According to r2SCAN, ZrHf2Sc (space group Imm2, No. 44) has an enthalpy of formation of 0.00 eV atom⁻¹.

According to r2SCAN, Ag2SeF6 (space group C2/m, No. 12) has an enthalpy of formation of -1.46 eV atom⁻¹.

According to r2SCAN, Ga2ZnCa (space group Cmcm, No. 63) has an enthalpy of formation of -0.41 eV atom⁻¹.

At the r2SCAN+rVV10 level, CsLaTiS4 (space group P212121) shows an enthalpy of formation of -1.95 eV atom⁻¹.

At the r2SCAN level, BeLi2NaF6 (space group C2/c, No. 15) shows an enthalpy of formation of -2.89 eV atom⁻¹.

At the r2SCAN+rVV10 level, PuLa2SrAs4 (space group P2/m, No. 10) shows an enthalpy of formation of -1.54 eV atom⁻¹.

According to r2SCAN+rVV10, Al2MgTe4 (space group I-42m, No. 121) has an enthalpy of formation of -0.67 eV atom⁻¹.

At the r2SCAN level, Ir2Ta9S6 (space group P-62m) shows an enthalpy of formation of -0.87 eV atom⁻¹.

At the r2SCAN level, Ca2SrPN (space group P4/mmm, No. 123) shows an enthalpy of formation of -1.12 eV atom⁻¹.

At the r2SCAN level, TiLaO2N (space group P1, No. 1) shows an enthalpy of formation of -2.96 eV atom⁻¹.

At the r2SCAN+rVV10 level, YLaK2S4 (space group P2/m, No. 10) shows an enthalpy of formation of -2.19 eV atom⁻¹.

At the r2SCAN+U level, Ti4La3O12 (space group Pnma, No. 62) shows an enthalpy of formation of -3.59 eV atom⁻¹.